First-principles data

When Na₃CeSc₃Se₈ (sodium cerium scandium selenide) in R3̄m, No. 166 is calculated with hybrid DFT (HSE06), the calculated bandgap energy is 1.9 eV.

We ran DFT (r2SCAN) on Mg3Pd2Al in Fd-3m and found that its free-carrier plasma energy without interband screening is 5.06 eV, its lowest volume plasmon energy Ep is 11.15 eV, its plasmonic figure of merit −ε′/ε″ at 633 nm is 0.52, its fraction of incident sunlight absorbed by an opaque specimen is 30 %, its VLT (10 nm film) is 23 % and its average interband ε₂ between 800 and 2500 nm is 29.

We ran DFT (r2SCAN) on ScRu2Sb in Fm-3m and found that its formation enthalpy is -0.7 eV per atom.

When Sc₃Hf₅N₈ (scandium hafnium nitride) in R3̄m, No. 166 is calculated with DFT (r2SCAN), the interband contribution to ε2 at 3 eV is 0.68 and the interband contribution to ε2 at 5 eV is 4.1.

We ran DFT (r2SCAN) on C15 LaRh₂ in Fd3̄m, No. 227 and found that its minimum Rh–Rh interatomic distance is 2.71 Å and its closest La–Rh contact distance is 3.17 Å.

When CaPt₅Ge₂ (calcium platinum germanide) in Immm, No. 71 is calculated with DFT (r2SCAN), the closest Pt–Ge contact distance is 2.40 Å and the closest Ca–Ge contact distance is 3.13 Å.

When Ni₂PtP (nickel platinum phosphide) in Cmcm, No. 63 is calculated with DFT (r2SCAN), the nickel 3d occupation number per atom is 8.9, the occupied Ni 3d band center relative to the Fermi level is -2.15 eV, the platinum 5d occupation number per atom is 8.9, the occupied Pt 5d band center relative to the Fermi level is -3.83 eV, the phosphorus 3p occupation number per atom is 3.7 and the occupied P 3p band center relative to the Fermi level is -6.38 eV.

We ran DFT (r2SCAN) on Zr2Au2In in P4/mbm and found that its indium 5p occupation number per atom is 2.5 and its occupied In 5p band center relative to the Fermi level is -3.04 eV.

When intermetallic YZrZn₃ in Cmcm, No. 63 is calculated with DFT (r2SCAN), the electric field gradient Vzz at Y is -2.66 ×10²¹ V/m², the yttrium electric field gradient (EFG) asymmetry parameter is 0.34, the electric field gradient Vzz at Zr is -6.27 ×10²¹ V/m², the zirconium electric field gradient (EFG) asymmetry parameter is 0.52, the magnitude of the Zr quadrupole coupling constant is 26.7 MHz and the highest Zr NQR frequency is 7.64 MHz.

We ran DFT (r2SCAN) on intermetallic Mg₄Pd₃Ag in R3̄m, No. 166 and found that its reflectivity for light of wavelength 450 nm is 47 %, its reflectivity for light of wavelength 550 nm is 66 %, its reflectivity for light of wavelength 633 nm is 83 % and its reflectivity for light of wavelength 650 nm is 86 %.

We ran DFT (r2SCAN) on Ba₂Au₄ZnSi₃ (barium gold zinc silicide) in P4̄m2, No. 115 and found that its Ba 5d PDOS at EF (states/eV/Ba atom) is 0.47, its Au 5d PDOS at EF (states/eV/Au atom) is 0.11, its Zn 3d PDOS at EF (states/eV/Zn atom) is 0.006 and its Si 3p PDOS at EF (states/eV/Si atom) is 0.50.

We ran DFT (r2SCAN) on ordered Mg₀.₅Cd₀.₅O in R3m, No. 160 and found that its bulk modulus is 111 GPa.